Simulation summary

Calculations on a substitutional Au impurity at the Co site in Ni2In-type MnCoGe (1/12 substitution) with r²SCAN (remark: doubtful) yield a net spin magnetic moment per cell of 51.54 μ_B.
With PBEsol, we obtain for a substitutional Ag impurity at the Zn site (site 6 of 6) in trigonal zinc(II) oxide (ZnO) [P3m1] (dopant: Ag, 16.7%) a net spin magnetic moment per cell of 1 μ_B and a largest local magnetic moment (spin contribution) of 0.499 μ_B.
With optB88-vdW, we obtain for a substitutional Mn impurity at the Ag site in orthorhombic K₂AgAs [Cmcm] (dopant: Mn, 25%) a net spin magnetic moment per cell of 4 μ_B and a largest local magnetic moment (spin contribution) of 3.947 μ_B.
With SCAN0, we obtain for Co substituting for Nb in Nb2O5 [C2/m] (25% Co) a net spin magnetic moment per cell of 2 μ_B and a largest local magnetic moment (spin contribution) of 1.267 μ_B.
Calculations on the neutral Bi vacancy (site 1 of 2) in tetragonal Ca₈AuBi₅ [I4̄] (simulation box of 28 atoms) with AK13 yield a net spin magnetic moment per cell of 3.002 μ_B and a largest local magnetic moment (spin contribution) of 0.101 μ_B.
With r2SCAN+SOC, we obtain for a substitutional Gd impurity at the W site in scheelite-type barium tungsten oxide (1/4 substitution) a net spin magnetic moment per cell of 3.977 μ_B, a largest local magnetic moment (spin contribution) of 6.686 μ_B and a largest magnitude of the atomic orbital moment μ_L of 0.018 μ_B.
Calculations on a substitutional Ir impurity at the W site in cubic tungstic oxide (1/8 substitution) with PBEsol+SOC (remark: doubtful: the moment doesn't fit the electron count, so bands are partly filled on this k-mesh) yield a net spin magnetic moment per cell of 1.859 μ_B, a largest local magnetic moment (spin contribution) of 0.697 μ_B and a largest magnitude of the atomic orbital moment μ_L of 0.200 μ_B.
Calculations on a substitutional Cd impurity at the Ga site in monoclinic ordered Sc₀.₅Ga₀.₂₅Al₀.₂₅N [Pm] (1/4 substitution) with r2SCAN+rVV10 yield a net spin magnetic moment per cell of 1 μ_B and a largest local magnetic moment (spin contribution) of 0.501 μ_B.
Calculations on Ag substituting for Cu (site 2 of 2) in Cu3V2O8 [P21/c] (1 in 6) with BLYP (remark: not the ground state; doubtful: the moment doesn't fit the electron count, so bands are partly filled on this k-mesh) yield a net spin magnetic moment per cell of 2.887 μ_B and a largest local magnetic moment (spin contribution) of 0.508 μ_B.
With SCAN, we obtain for the neutral Ag vacancy in tetragonal LiSr₂AgO₄ [P4/mmm] (simulation box of 32 atoms) a net spin magnetic moment per cell of 3 μ_B and a largest local magnetic moment (spin contribution) of 0.574 μ_B.
With optPBE-vdW, we obtain for a substitutional Mn impurity at the Ge site (6-fold site) in tetragonal germanium(IV) nitride (Ge₃N₄) [I4₁/amd] (1/12 substitution) a net spin magnetic moment per cell of 2.999 μ_B and a largest local magnetic moment (spin contribution) of 2.772 μ_B.
Calculations on Gd substituting for La in Na2LaO6I [R-3] (1 in 7) with LDA+U yield a net spin magnetic moment per cell of 7 μ_B and a largest local magnetic moment (spin contribution) of 6.855 μ_B.
With MVS, we obtain for Ce substituting for La in Ba2LaTaO6 [R-3] (1 in 4) a net spin magnetic moment per cell of 0.993 μ_B and a largest local magnetic moment (spin contribution) of 1.085 μ_B.
Calculations on a substitutional Pb impurity at the Al site in monoclinic Ca₃Al₂P₄ [C2/c] (1/8 substitution) with r²SCAN yield a net spin magnetic moment per cell of 1 μ_B and a largest local magnetic moment (spin contribution) of 0.124 μ_B.
With LDA, we obtain for neutral interstitial Mg in rhombohedral Mg₃MoO₆ [R3̄] (simulation box of 40 atoms) a net spin magnetic moment per cell of 2 μ_B and a largest local magnetic moment (spin contribution) of 0.685 μ_B.
With r²SCAN, we obtain for a neutral Mo-on-Te antisite defect in rhombohedral ordered MoSe₁.₅Te₀.₅ [R3m] (simulation box of 24 atoms) a net spin magnetic moment per cell of 2 μ_B and a largest local magnetic moment (spin contribution) of 1.896 μ_B.
With LDA, we obtain for a substitutional Cl impurity at the S site (site 3 of 3) in trigonal HfSn₃S₃Se₅ [P3m1] (1/9 substitution) (remark: doubtful) a net spin magnetic moment per cell of 0.015 μ_B and a largest local magnetic moment (spin contribution) of 0.001 μ_B.
Calculations on a substitutional Ca impurity at the Cu site in orthorhombic copper(II) metasilicate (CuSiO₃) [Pmma] (1/8 substitution) with r2SCAN+D3(BJ) (remark: not the ground state) yield a net spin magnetic moment per cell of 7 μ_B and a largest local magnetic moment (spin contribution) of 0.728 μ_B.
Calculations on a substitutional Sn impurity at the Mo site (site 1 of 2) in beta′-molybdic oxide (1/8 substitution) with DD-RSH-CAM (remark: doubtful) yield a net spin magnetic moment per cell of 0.500 μ_B and a largest local magnetic moment (spin contribution) of 0.110 μ_B.
Calculations on a substitutional Fe impurity at the Cr site in orthorhombic CrMnO₄ [Cmcm] (1/6 substitution) with HSEsol (remark: not the ground state) yield a net spin magnetic moment per cell of 32 μ_B and a largest local magnetic moment (spin contribution) of 4.183 μ_B.
Calculations on a substitutional Ti impurity at the vanadium site in tetragonal Mg₂VRh₅B₂ [P4/mbm] (1/4 substitution) with HSE03 (remark: doubtful) yield a net spin magnetic moment per cell of 2.253 μ_B.
Calculations on a substitutional Hf impurity at the Al site in tetragonal copper aluminum telluride (CuAlTe₂) [I4̄2d] (dopant: Hf, 25%) with optB86b-vdW+U yield a net spin magnetic moment per cell of 0.955 μ_B and a largest local magnetic moment (spin contribution) of 0.502 μ_B.
Calculations on a substitutional Pd impurity at the Cu site in orthorhombic copper(I) dicyanamide (CuC₂N₃) [Cmcm] (1/6 substitution) with r2SCAN+D3(BJ) (remark: doubtful) yield a net spin magnetic moment per cell of 1 μ_B and a largest local magnetic moment (spin contribution) of 0.704 μ_B.
Calculations on orthorhombic MoGe₅N₈ [Pmna] (distant dopant pair) with r²SCAN yield a net spin magnetic moment per cell of 4 μ_B and a largest local magnetic moment (spin contribution) of 1.259 μ_B.
With PBEsol+SOC, we obtain for a substitutional I impurity at the Se site (site 3 of 3) in monoclinic Ba₂UCu₂Se₅ [C2/m] (1/15 substitution) (remark: doubtful: the moment doesn't fit the electron count, so bands are partly filled on this k-mesh) a net spin magnetic moment per cell of 5.846 μ_B, a largest local magnetic moment (spin contribution) of 1.882 μ_B and a largest magnitude of the atomic orbital moment μ_L of 2.745 μ_B.
Calculations on a neutral Li interstitial in SrCaCu2F8 [I-4] (24-atom cell) with LDA+U yield a net spin magnetic moment per cell of 3 μ_B and a largest local magnetic moment (spin contribution) of 0.654 μ_B.
Calculations on a neutral O vacancy (site 3 of 3) in NiSiO3 [C2/c] (40-atom cell) with r²SCAN yield a net spin magnetic moment per cell of 16 μ_B and a largest local magnetic moment (spin contribution) of 1.715 μ_B.
Calculations on a substitutional Fe impurity at the Sn site in cubic CsRbSnI₆ [F4̄3m] (1/4 substitution) with SOGGA (remark: doubtful: the moment doesn't fit the electron count, so bands are partly filled on this k-mesh) yield a net spin magnetic moment per cell of 2.25 μ_B and a largest local magnetic moment (spin contribution) of 2.227 μ_B.
Calculations on the neutral Cu vacancy in tetragonal CsCuC₂ [P4₂/mmc] (simulation box of 32 atoms) with LDA (remark: doubtful: the moment doesn't fit the electron count, so bands are partly filled on this k-mesh) yield a net spin magnetic moment per cell of 0.850 μ_B and a largest local magnetic moment (spin contribution) of 0.134 μ_B.
With PBEsol+SOC, we obtain for a substitutional Co impurity at the Sn site in cubic barium tin oxide (1/8 substitution) a net spin magnetic moment per cell of 4.909 μ_B, a largest local magnetic moment (spin contribution) of 2.988 μ_B and a largest magnitude of the atomic orbital moment μ_L of 0.077 μ_B.
Calculations on a substitutional Ga impurity at the Hg site in tetragonal ordered Mg₀.₂₅Hg₀.₂₅Zn₀.₅Te [I4̄] (1/4 substitution) with WC (remark: doubtful) yield a net spin magnetic moment per cell of 0.500 μ_B and a largest local magnetic moment (spin contribution) of 0.128 μ_B.
With PBEsol, we obtain for the neutral Zn vacancy in antiperovskite Fe₃ZnC (simulation box of 35 atoms) (remark: doubtful) a net spin magnetic moment per cell of 30.38 μ_B.